Calculated properties

At the r2SCAN level, the Σ3 (111)[1-10] symmetric tilt grain boundary in fluorite CoSi2 (pulled along its normal at 0 K with the lateral lattice held, 30-site bicrystal 3.8 Å across at its narrowest with boundaries 15 Å apart, 450 eV cutoff, strain counted from the clean bicrystal's length) (remark: a lower structure of the boundary may exist; the cell has a further fault beside this boundary) shows a distance between the Co-Si neighbours that the load stretches most (at 0% strain) of 2.40 Å and a distance from the center of the largest void to the nearest nucleus at 0% strain of 2.2 angstrom.